Calculated properties

reduced-density amorphous InGaZnO4 (ρ = 5.24 g cm⁻³), O atom (bonded to 2 In and 1 Zn; 3.39 Å from the defect) at interstitial H (charge -1; as H on metal; nearest metals In at 1.8 Å, In at 1.9 Å, Zn at 2.8 Å, Zn at 3.0 Å and Zn at 3.3 Å) by DFT (r2SCAN) (remark: such values missed their lab check; a learned potential made the glass; usually not the lowest form at this charge; includes a lasting rearrangement of the glass) => ¹⁷O quadrupole coupling constant (C_Q) 4.95 MHz, electric field gradient asymmetry parameter 0.56
amorphous-phase Ga2O3, O atom (bonded to 3 Ga; 3.57 Å from the defect) at an O vacancy holding one H (charge -1; as H on metal; the missing O was bonded to 3 Ga; nearest metals Ga at 1.1 Å, Ga at 1.6 Å, Ga at 2.5 Å, Ga at 3.1 Å and Ga at 3.4 Å) by DFT (r2SCAN) (remark: such values missed their lab check; a learned potential made the glass; metals trap two of the electrons, and in HSE06 such forms are almost never as stable as charge +1) => ¹⁷O quadrupole coupling constant (C_Q) 6.10 MHz, electric field gradient asymmetry parameter 0.19
amorphous indium gallium oxide with an atomic In:Ga ratio of 1:2, O atom (bonded to 2 In and 2 Ga; 3.41 Å from the defect) at an O vacancy (charge 0; the missing O was bonded to 1 In and 2 Ga; nearest metals Ga at 1.6 Å, Ga at 1.8 Å, In at 2.2 Å, Ga at 3.2 Å and Ga at 3.5 Å) by HSE06 on r²SCAN geometries (remark: such values missed their lab check; a learned potential made the glass) => ¹⁷O quadrupole coupling constant (C_Q) 1.02 MHz
amorphous-phase In2O3, O atom (bonded to 4 In; 3.43 Å from the defect) at an O vacancy (charge 0; the missing O was bonded to 3 In; nearest metals In at 1.7 Å, In at 2.1 Å, In at 2.3 Å, In at 3.3 Å and In at 4.0 Å) by DFT (r2SCAN) (remark: such values missed their lab check; a learned potential made the glass; the structure isn't a minimum in HSE06; it may ionize in a larger cell; the sign means little, as η is near 1) => ¹⁷O quadrupole coupling constant (C_Q) 1.09 MHz, electric field gradient asymmetry parameter 0.97
amorphous gallium zinc oxide with an atomic Ga:Zn ratio of 1:1, O atom (bonded to 1 Ga and 2 Zn; 2.76 Å from the defect) at an O vacancy holding one H (charge -1; as H on metal; the missing O was bonded to 2 Ga and 2 Zn; nearest metals Ga at 1.5 Å, Ga at 1.6 Å, Zn at 1.9 Å, Zn at 2.4 Å and Zn at 2.9 Å) by LAK on r²SCAN geometries (remark: such values missed their lab check; a learned potential made the glass; metals trap two of the electrons, and in HSE06 such forms are almost never as stable as charge +1) => ¹⁷O quadrupole coupling constant (C_Q) 5.30 MHz
amorphous gallium zinc oxide with an atomic Ga:Zn ratio of 2:1, O atom (bonded to 2 Ga and 1 Zn at 1.81 to 2.04 Å), melt-quench model no. 1, without defects by HSE06 on r²SCAN geometries (remark: such values missed their lab check; a learned potential made the glass; the sign means little, as η is near 1) => ¹⁷O quadrupole coupling constant (C_Q) -5.53 MHz
amorphous indium gallium zinc oxide with an atomic ratio of In:Ga:Zn = 10:1:1, O atom (bonded to 4 In at 2.10 to 2.30 Å), melt-quench model no. 3, without defects by LAK on r²SCAN geometries (remark: such values missed their lab check; a learned potential made the glass) => ¹⁷O quadrupole coupling constant (C_Q) 2.41 MHz
amorphous In-Ga-Zn oxide (In:Ga:Zn = 1:2:1), O atom (bonded to 2 In and 1 Ga; 3.80 Å from the defect) at an O vacancy holding one H (charge -1; as H on metal; the missing O was bonded to 1 In, 2 Ga and 1 Zn; nearest metals Ga at 1.8 Å, In at 2.0 Å, In at 2.2 Å, Zn at 2.5 Å and In at 3.2 Å) by DFT (r2SCAN) (remark: such values missed their lab check; a learned potential made the glass; the structure isn't a minimum in HSE06; metals trap two of the electrons, and in HSE06 such forms are almost never as stable as charge +1) => ¹⁷O quadrupole coupling constant (C_Q) 4.22 MHz, electric field gradient asymmetry parameter 0.85
amorphous indium zinc oxide with an atomic In:Zn ratio of 5:1, O atom (bonded to 4 In; 2.82 Å from the defect) at interstitial H (charge +1; as a hydroxyl; nearest metals In at 2.5 Å, In at 2.6 Å, In at 2.7 Å, In at 2.9 Å and In at 3.0 Å) by DFT (r2SCAN) (remark: such values missed their lab check; a learned potential made the glass) => ¹⁷O quadrupole coupling constant (C_Q) 3.56 MHz, electric field gradient asymmetry parameter 0.18
amorphous indium gallium zinc oxide with an atomic ratio of In:Ga:Zn = 1:1:2, O atom (bonded to 1 In, 1 Ga and 1 Zn at 1.82 to 2.21 Å), melt-quench model no. 6, without defects by LAK on r²SCAN geometries (remark: such values missed their lab check; a learned potential made the glass) => ¹⁷O quadrupole coupling constant (C_Q) 4.73 MHz
amorphous indium gallium zinc oxide with an atomic ratio of In:Ga:Zn = 4:1:1, O atom (bonded to 3 In; 3.77 Å from the defect) at an O vacancy holding two H (charge +2; as one H on metal and a hydroxyl; the missing O was bonded to 4 In; nearest metals In at 2.1 Å, In at 2.2 Å, In at 2.3 Å, In at 2.7 Å and In at 3.6 Å) by HSE06 on r²SCAN geometries (remark: such values missed their lab check; a learned potential made the glass; includes a lasting rearrangement of the glass) => ¹⁷O quadrupole coupling constant (C_Q) 5.59 MHz
amorphous In-Ga-Zn oxide (In:Ga:Zn = 3:1:1), O atom (bonded to 2 In and 1 Ga at 1.82 to 2.15 Å), defect-free, quenched sample 3 by r²SCAN with semicore states (remark: such values missed their lab check; a learned potential made the glass) => ¹⁷O quadrupole coupling constant (C_Q) 5.94 MHz
amorphous indium gallium zinc oxide with an atomic ratio of In:Ga:Zn = 2:1:2, O atom (bonded to 3 In and 1 Ga; 3.33 Å from the defect) at an O vacancy (charge +2; the missing O was bonded to 2 In and 1 Zn; nearest metals In at 2.1 Å, In at 2.4 Å, Zn at 2.7 Å, Ga at 3.1 Å and Zn at 3.4 Å) by DFT (r2SCAN) (remark: such values missed their lab check; a learned potential made the glass) => ¹⁷O quadrupole coupling constant (C_Q) -1.33 MHz, electric field gradient asymmetry parameter 0.51
amorphous In-Ga-Zn oxide (In:Ga:Zn = 1:3:6), O atom (bonded to 3 Ga at 1.89 to 1.91 Å), defect-free, quenched sample 4 by r²SCAN with semicore states (remark: such values missed their lab check; a learned potential made the glass) => ¹⁷O quadrupole coupling constant (C_Q) 5.78 MHz
amorphous In-Ga-Zn oxide (In:Ga:Zn = 1:1:4), O atom (bonded to 1 Ga and 3 Zn; 2.83 Å from the defect) at interstitial H (charge -1; as H on metal; nearest metals Zn at 1.7 Å, Zn at 1.8 Å, Zn at 2.4 Å, Zn at 2.6 Å and Zn at 2.6 Å) by DFT (r2SCAN) (remark: such values missed their lab check; a learned potential made the glass; usually not the lowest form at this charge) => ¹⁷O quadrupole coupling constant (C_Q) 2.88 MHz, electric field gradient asymmetry parameter 0.36
amorphous In-Ga-Zn oxide (In:Ga:Zn = 2:2:1), O atom (bonded to 1 In and 2 Ga; 2.70 Å from the defect) at interstitial H (charge -1; as a hydroxyl; nearest metals Ga at 2.3 Å, In at 2.6 Å, In at 2.7 Å, Ga at 2.7 Å and In at 2.9 Å) by LAK on r²SCAN geometries (remark: such values missed their lab check; a learned potential made the glass; the structure isn't a minimum in HSE06; metals trap two of the electrons, and in HSE06 such forms are almost never as stable as charge +1) => ¹⁷O quadrupole coupling constant (C_Q) 4.78 MHz